{"formula": "gas-phase dissociation SiH2(NEt2)⁻ → SiH(NEt2)⁻ + H", "xc": "ωB97M-V//ωB97X-D3(BJ)", "remark": "not checked against measurements", "energy change on dissociation at 0 K [eV]": 3.20}
{"formula": "I atom loss from gas-phase AuI2⁻ to give AuI⁻", "xc": "ωB97M-V//ωB97X-D3(BJ)", "remark": "not checked against measurements; includes a large, rough spin-orbit shift", "energy change on dissociation at 0 K [eV]": 3.87}
{"formula": "the gas-phase dissociation Hf(CH2tBu)Cl3⁺ (rearranged) → HfCl3⁺ + CH2tBu", "xc": "ωB97M-V//ωB97X-D3(BJ)", "remark": "not checked against measurements", "energy change on dissociation at 0 K [eV]": 2.28}
{"formula": "the gas-phase dissociation ZrCpF⁺ → ZrF⁺ + Cp", "xc": "ωB97M-V//ωB97X-D3(BJ)", "remark": "not checked against measurements", "energy change on dissociation at 0 K [eV]": 5.39}
{"formula": "reaction CF2BrCF2Br⁺(g) → CF2BrCF2⁺(g) + Br(g)", "case": "parent molecule: 1,2-dibromotetrafluoroethane", "xc": "ωB97M-V//ωB97X-D3(BJ)", "remark": "not checked against measurements", "energy change on dissociation at 0 K [eV]": 0.98}
{"formula": "gas-phase dissociation NMe2⁺ → NMe⁺ (rearranged) + CH3", "case": "parent molecule: dimethylaminyl radical", "xc": "ωB97M-V//ωB97X-D3(BJ)", "remark": "not checked against measurements; a ground state's spin is unsure; the ion is taken intact, though it has a lower isomer", "energy change on dissociation at 0 K [eV]": 1.82}
{"formula": "gas-phase dissociation AlH2(iPr)⁻ → AlH(iPr)⁻ + H", "xc": "ωB97M-V//ωB97X-D3(BJ)", "remark": "not checked against measurements", "energy change on dissociation at 0 K [eV]": 2.73}
{"formula": "gas-phase dissociation RhCp(NH3)⁻ (rearranged) → Rh(NH3)⁻ + Cp", "xc": "ωB97M-V//ωB97X-D3(BJ)", "remark": "not checked against measurements; the ion is at best metastable; a dipole-bound anion wouldn't show in this basis", "energy change on dissociation at 0 K [eV]": 3.23}